{"compound": "free-standing (1̄11) slab of monoclinic (P21/c) HfO₂ with 6 cation layers", "system": "clean film with 1 Ca on the Hf sublattice and 1 O vacancy per cell (A = 44 Å²), Ca in the center layers", "method": "one-shot HSE06 on r2SCAN+rVV10 orbitals and geometries", "remark": "not checked against measurements", "solution energy (taking up rock-salt CaO and giving off monoclinic HfO2) [eV per Ca]": 1.495}
{"compound": "7-cation-layer free-standing (100) slab of NaCl-type MgO (Fm-3m)", "system": "3×3 cell, bare, doped with 1 Ca for Mg per 79 Å² cell, dopants in the outermost cation layer", "method": "r2SCAN on r2SCAN+rVV10 geometries", "remark": "not checked against measurements", "solution energy (taking up rock-salt CaO and giving off rock-salt MgO) [eV per Ca]": 0.036, "change in E_vac(dopant side) − E_vac(far side) due to doping [eV]": -0.40}